1. Sr₂Ge₂Se₅ (No. 14), antimony incorporated on the selenium sublattice, crystallographic site 4e at (0.1, 0.09, 0.94), synthesis conditions most favoring the defect: r²SCAN+rVV10 with HSE06 band edges formation energy with Fermi level at valence band top (charge +1) 0.22 eV, formation energy with Fermi level at valence band top (charge 0) 1.36 eV, formation energy with Fermi level at valence band top (charge -1) 2.56 eV